{"formula": "Ir2 Lu5 Si2 Te4", "sg": "Pm", "xc": "DFT (r2SCAN)", "density ρ [g/cc]": 9.21, "formation energy ΔE_cp relative to the most competing phases [meV atom⁻¹]": 69, "cohesive energy (E_coh) [eV per atom]": 5.47, "total density of states (TDOS) at E_F [per eV per atom]": 0.38}
{"formula": "As1 H2 La1 Ni1", "sg": "P-6m2", "xc": "DFT (r2SCAN)", "average volume per atom [Å3/atom]": 13.3}
{"formula": "Pt4Cd2Si", "sg": "P4/mmm", "xc": "DFT (r2SCAN)", "magnetic moment [Bohr magnetons per atom]": 0.00}
{"formula": "rubidium hexafluoroarsenate", "sg": "R-3", "xc": "r²SCAN, of the electrons alone, at long wavelengths", "birefringence": 0.012, "n": 1.421}